Computed values

We ran HSE06//r2SCAN+rVV10 on the removal of one surface atom as SiCl2(g) on Si(100)-(2×1), with one H on each dimer atom, after adsorbing 3.4 HCl per nm² (1.18 nm² cell) (remark: not checked against measurements; a rebuilt layer, which a real surface needn't reach; an upper bound) and found that its lowest removal energy found among the sites, with any ligands supplied by the surface is 1.67 eV. We ran HSE06 on Ni3AuSi6 [R-3m] (r2SCAN-optimized geometry) and found that its ρ₀λ product along a (constant mean free path approximation) is 12.9 ×10⁻¹⁶ Ω m², its ρ₀λ product along c (constant mean free path approximation) is 63.7 ×10⁻¹⁶ Ω m² and its ratio λ/⟨σ⟩ of mean free path to direction-averaged conductivity (constant λ) is 17.5 ×10⁻¹⁶ Ω m². We ran LDA on Ga/F co-doped SrHfO3 perovskite (1 Ga replacing Hf and 1 F replacing O per 8 f.u.) (lowest-energy configuration found, zero stress, space group P1, pseudocubic axes with a ≤ b ≤ c) (remark: the same calculation in PBEsol on the r2SCAN+rVV10 structure missed its lab check) and found that its ion-clamped dielectric constant in the a direction is 4.38, its b-axis optical permittivity is 4.39 and its optical permittivity ε∞ along c is 4.30. When the nitrogen interstitial (N_i) in ZnO (charge +2, spin 1/2, about Cs symmetry, nucleus: Zn with 3 O at 1.92 to 1.93 Å, 2.92 Å from the atom with the most spin, mean of 2 alike) is calculated with PBEsol on HSE06 geometries (remark: this charge is never the stable one; the isotropic part lacks core polarization), the ⁶⁷Zn Fermi contact parameter a is 7.10 MHz and the ⁶⁷Zn anisotropic hyperfine constant b (A∥ = a + 2b) is 0.82 MHz. When the oxygen interstitial (O_i) in GaAs (charge 0, atom: O with 1 As at 1.76 Å and 1 Ga at 1.83 Å, part of the defect) is calculated with PBEsol ΔSCF on r2SCAN geometries (remark: such values missed their lab check; one k-point can split like atoms by about 0.3 eV; less sure, as charge may have moved towards the hole), the O 1s core-level binding energy shift relative to substitutional O on the As site in charge state +1 is -0.92 eV. We ran r²SCAN on La-doped tetragonal (P42/nmc) ZrO2 with La on 6.25% of cation sites and compensating vacancies on 1.56% of O sites (lattice-matched to the polar phase's (111) plane under -3% biaxial strain, own minimum-energy orientation, cation disorder from a single Zr30La2O63 SQS) (remark: not checked against measurements; the tetragonal cell is distorted, and is tetragonal only on average) and found that its smallest pseudocubic lattice constant is 5.163 Å, its intermediate edge length of the pseudocubic cell is 5.169 Å and its largest pseudocubic lattice parameter is 5.380 Å. We ran r2SCAN with semicore states on an O atom (bonded to 1 In, 1 Ga and 1 Zn at 1.86 to 2.14 Å) in amorphous In-Ga-Zn oxide (In:Ga:Zn = 2:2:1) (defect-free, quenched sample 2) (remark: such values missed their lab check; a learned potential made the glass) and found that its ¹⁷O quadrupolar coupling constant C_Q is 4.63 MHz. We ran ωB97X-D3(BJ) on the bimolecular gas-phase abstraction step SiH3 + MoBr4 → SiH3Br + MoBr3 and found that its Hirshfeld partial charge on the Mo atom of the first product is 0.47 e, its r(Si–Br) for the bond formed in the second product is 2.21 Å, its Mayer bond order (MBO) of the newly formed Si–Br bond in the second product is 1.13 and its charge on the silicon centre in the second product by Hirshfeld partitioning is 0.31 e. When the conversion of adsorbed NH3 and adsorbed bromine into adsorbed NH2 and adsorbed HBr on Mo(110) is calculated with r2SCAN+rVV10//rev-vdW-DF2 (remark: not checked against measurements), the ΔrE for separately adsorbed species is 1.87 eV. When the hydrogen–silicon complex (H_i–Si_Hf) in ordered Hf0.5Zr0.5O2 [Pc] (polar orthorhombic phase, Hf and Zr in alternate (001) planes, charge +1, atom: Si with 6 O at 1.77 to 1.88 Å, part of the defect) is calculated with PBEsol ΔSCF on r2SCAN geometries (remark: such values missed their lab check; the frozen core may make Si's shifts 10 to 20% too large), the Si 2p core-level binding energy shift relative to substitutional Si on the Hf site in charge state 0 is 0.16 eV. When cyclo[CCHCHCHCH] adsorbed on Al/Rh-terminated RhAl(110) is calculated with optB88-vdW//rev-vdW-DF2 (remark: the same calculation in rev-vdW-DF2 missed its lab check), the energy of formation from CH4(g) and H2(g) is 5.81 eV. We ran scalar-relativistic r2SCAN on an isolated neutral As–In atom pair (lowest-energy electronic solution found, interaction potential in units of the bare nucleus–nucleus Coulomb energy) (remark: not checked against measurements) and found that its screening function at r = 1.3 Å is 0.00249, its screening function at r = 1.4 Å is 0.00172, its screening function at r = 1.5 Å is 0.00117, its screening function at r = 1.6 Å is 0.000775, its screening function at r = 1.8 Å is 0.000285 and its screening function at r = 2 Å is 4.26e-05. We ran HSE06 on H interstitial in 1:3:6 (In:Ga:Zn) amorphous In-Ga-Zn oxide (simulation cell of 154 atoms, sample ID 8, Fermi level at the conduction band bottom, energies vs. ½H2) (remark: a learned potential made the glass; not checked against measurements) and found that its formation energy of the most favorable site in the +1 charge state is -0.85 eV and its E_form at the most stable site (q = -1, hydride only for q = -1) is 0.45 eV. We ran rev-vdW-DF2 on TaF surface species on an Al3Ta(110) slab with aluminum termination and found that its net charge of the adsorbed species by Bader analysis is -0.79 e, its adsorption-induced work function change at a coverage of one adsorbate per 1.4 nm² is 0.45 eV and its upper end of the adsorbate's harmonic vibrational spectrum is 629 cm⁻¹. When one impact of a neutral 8 eV He atom on clean (100) surface of tungsten (incident along the normal, on a line that passes 1.21 Å from W at the top and 1.58 Å from W at the top, slab at 0 K, at the moment of the greatest force on the projectile) is calculated with PBEsol on r2SCAN geometries (remark: not checked against measurements; one trajectory, not a mean), the potential energy relative to the slab at rest and the projectile at infinity is 6.84 eV. We ran ωB97M-V//ωB97X-D3(BJ) on anion dissociation (CoH2Cl⁻ → CoH2 + Cl⁻, gas phase) (remark: not checked against measurements; unsure, as CCSD(T) disagrees) and found that its E_diss at 0 K is 2.11 eV. When SiH3I_ad → SiH3_ad + I_ad on PtSi (011) (Si-terminated, axes b < a < c) is calculated with harmonic transition-state theory on optB88-vdW//rev-vdW-DF2 (remark: the same calculation in rev-vdW-DF2 missed its lab check on barriers), the 200 °C forward rate constant, log10(k/s⁻¹) is 10.7, the 300 °C forward rate constant, log10(k/s⁻¹) is 11.0, the 400 °C forward rate constant, log10(k/s⁻¹) is 11.1, the log10 of the reverse rate constant in s⁻¹ at 300 °C, per site at unit coverages is -0.7 and the log10 of the reactive sticking coefficient at 300 °C is -0.5. We ran r²SCAN on an O atom (bonded to 4 In at 2.14 to 2.20 Å) in amorphous indium gallium zinc oxide with an atomic ratio of In:Ga:Zn = 3:1:1 (defect-free quenched configuration #1) (remark: such values missed their lab check; a learned potential made the glass) and found that its ¹⁷O quadrupolar coupling constant C_Q is -2.41 MHz and its electric-field-gradient (EFG) asymmetry η is 0.32. When (cyclopentadienyl)tris(dimethylamido)hafnium adsorbed on a full inhibitor layer of methanethiol (bound by MeSH + OH* → CH3S* + H2O; 3.3 per nm²) on amorphous HfO2 with 6.7 OH per nm² (1.19 nm² cell) is calculated with transition-state theory on ωB97M-V//r2SCAN+rVV10 (remark: not checked against measurements; one patch of a glass that a learned potential made; with estimated vibrations), the Arrhenius activation energy of molecular desorption at 250 °C is 1.05 eV, the lg(k_des/s⁻¹), molecular desorption, T = 150 °C is 6.5, the lg(k_des/s⁻¹), molecular desorption, T = 250 °C is 9.0 and the lg(k_des/s⁻¹), molecular desorption, T = 350 °C is 10.6. We ran r²SCAN on an O atom (bonded to 2 In and 2 Zn; 3.45 Å from the defect) at interstitial H (charge -1; as H on metal; nearest metals Zn at 1.7 Å, Zn at 1.8 Å, In at 2.1 Å, Zn at 3.1 Å and Zn at 3.7 Å) in amorphous ternary oxide containing indium and zinc in a mole ratio of 1 to 2 (remark: not checked against measurements; a learned potential made the glass; usually not the lowest form at this charge; without the cell's charged background, about 0.2 eV higher per unit of positive charge; with the core hole its sign may differ) and found that its initial-state contribution to the O 1s binding energy shift from the average over O atoms in the defect-free film is 0.60 eV and its initial-state ΔBE(O 1s) vs. the same atom without the defect is -0.13 eV. When the gas-phase dissociation Mg(OH)(OEt) → Mg(OEt) + OH is calculated with r2SCAN-D4//ωB97X-D3(BJ) (remark: not checked against measurements), the dissociation energy at 0 K is 4.43 eV. We ran r²SCAN on the non-polar Pbcn phase of HfO2 with 6.25% of the cations replaced by Ce (lattice-matched to the polar phase's (001) plane under -2% biaxial strain, own minimum-energy orientation, cation disorder from a single Hf30Ce2O64 SQS) (remark: not checked against measurements) and found that its smallest pseudocubic lattice constant is 4.957 Å, its intermediate edge length of the pseudocubic cell is 5.163 Å and its largest pseudocubic lattice parameter is 5.755 Å. When a Zn atom (neighbours O at 1.95, 2.00, 2.11, 2.16 and 2.17 Å; nearest metal In at 3.16 Å; 4.5 Å from the defect) at interstitial H (charge 0; as H on metal; nearest metals Zn at 1.8 Å, Zn at 2.4 Å, Ga at 2.4 Å, In at 2.5 Å and In at 2.9 Å) in amorphous InGaZnO4 is calculated with r²SCAN (remark: a learned potential made the glass; the isotropic part lacks core polarization; this form is never the stable one in HSE06), the ⁶⁷Zn Fermi contact coupling constant is -3.5 MHz, the ⁶⁷Zn hyperfine principal value (smallest in magnitude) is -1.1 MHz, the ⁶⁷Zn hyperfine tensor eigenvalue of second-largest magnitude is -4.1 MHz and the ⁶⁷Zn hyperfine tensor eigenvalue of greatest magnitude is -5.3 MHz. We ran LDA on Ti-substituted HfO2 with the tetragonal P42/nmc structure and an Ti cation fraction of 3.12% (zero pressure, one Hf31TiO64 SQS) (remark: not checked against measurements) and found that its ε∞ (mean) is 5.27.